Within evGW0 from r²SCAN, Ca2LaYMg2Ta2O12 (P1, no. 1) is found to have an evGW0 direct band gap of 7.30 eV.